Sc2Ni3 (Cmce)
functional: SevenNet-0 (machine-learned potential)
min. optical phonon freq. at Γ (imag. as negative): -70.76 cm^-1

Sr₂Pt₃LiAs₄ (strontium platinum lithium arsenide) (P4̄m2, #115)
functional: PET-OMAD-S (machine-learned potential)
min. optical phonon freq. at Γ (imag. as negative): 50.29 cm^-1

HgSSeZn (R3m, #160)
functional: LDA
min. optical phonon freq. at Γ (imag. as negative): 32.32 cm^-1

ZrCoNi (Cmcm)
functional: HISS
min. optical phonon freq. at Γ (imag. as negative): 112.6 cm^-1